DFT results

Compound & Symmetry & System & expt. & Method & Theoretical band gap [eV] \\
\hline
Bi$_{8}$S$_{9}$O$_{3}$ & P1 & - & - & BLYP+D3(BJ) & 1.37 \\
LaMn$_{2}$GeSi(1 0 0) & I4mm & 6.0 Å slab & - & hybrid DFT (HSE06) & 0.00 \\
V$_{6}$Au(10$\bar{1}$0) & R$\bar{3}$ & 9.7 Å slab & - & DFT (PBEsol) & 0.00 \\
Lu2O2Se & P-3m1 & (11-20) surface, 7.4 Å film & - & hybrid DFT (HSE06) & 2.85 \\
La$_{3}$Au$_{2}$As$_{4}$(1 1 0) & C2/m & 7.9 Å slab & - & DFT (PBEsol) & 0.00 \\
BaGa2O4 & P6322 & - & - & hybrid DFT (HSE06) & 4.80 \\
NiPd$_{2}$Fe & P4/mmm & - & - & DFT (PBEsol) & 0.00 \\
Pd$_{8}$Cu$_{2}$In(0 0 1) & C2/m & 11.8 Å slab & - & hybrid DFT (HSE06) & 0.00 \\
Mo$_{2}$C(0 1 0) & Pnnm & 5.2 Å slab & bulk Mo2C (phase not stated): band gap = 0 eV (a metal, no gap) & HISS+SOC & 0.00 \\
YPdBC & P4/nmm & - & - & BEEF-vdW & 0.00 \\
NiPt$_{3}$Ag$_{5}$ & Imm2 & - & - & hybrid DFT (HSE06) & 0.00 \\
NbCrMo$_{4}$ & P2/m & - & - & hybrid DFT (HSE06) & 0.00 \\
Zn$_{3}$SeTe$_{2}$(10$\bar{1}$0) & P6$_{3}$mc & 3.6 Å slab & - & hybrid DFT (HSE06) & 2.83 \\
Zr$_{2}$AuGe$_{2}$ & P4/mbm & - & - & MS1 & 0.00 \\
Co2NiCu & R3m & (11-20) surface, 7.4 Å film & - & HSE12s & 0.00 \\
Na2ZrTeO6 & R-3 & (11-20) surface, 8.3 Å film & - & sX-LDA & 3.46 \\